Simulation summary

trigonal GeSb4Te7
functional: PBE+rVV10L
remark: doubtful: it includes the strain energy of another functional's geometry
energy of formation: -0.11 eV/atom
measured: formation enthalpy = -135.32 kJ/mol (layered tetradymite-like, 298 K, silver-saturated, extrapolated from 455-505 K, EMF of galvanic cells)

AuAg3In2 [P-6m2], at 8 GPa
functional: PBE+D3
density of states within about 0.2 eV of the Fermi level: 0.209 states/eV per atom